Calculations on the complex formed by Ge on the Al site and H at an interstitial site in wurtzite AlN in P6$_3$mc (charge -1, spin 1/2, about Cs symmetry, nucleus: N with 3 Al at 1.85 to 1.89 Å and 1 Ge at 2.01 Å, 2.01 Å from the atom with the most spin, mean of 2 alike) with HSE06 (remark: this charge is never the stable one) yield an a$_{iso}$(¹⁴N) of 39.5 MHz, a ¹⁴N dipolar HFCC A$_{dip}$ (A∥ = A$_{iso}$ + 2A_dip) of 4.68 MHz, a ¹⁴N quadrupole coupling constant e²qQ/h of 1.33 MHz, an asymmetry of the EFG tensor of 0.54, an atomic spin population (Voronoi partitioning) of 0.101 electrons and a net s-electron spin within the atom's projector augmented-wave sphere of 0.013 electrons.